Simulation summary

With DFT-r2SCAN, we obtain for an H atom in an interstitial position near the boundary between monoclinic ZrO2(001) and amorphous SiO2 (site in a-SiO2 at 6.3 Å from interface no. 1, bound to 1 O in the +1 state and to 1 Si in the -1 state) (remark: one site in one model; its depth differs with its charge; the same calculation in HSE06 missed its lab check) a height of the +1/-1 charge-state transition level above the valence band maximum of monoclinic ZrO2 of 3.16 eV.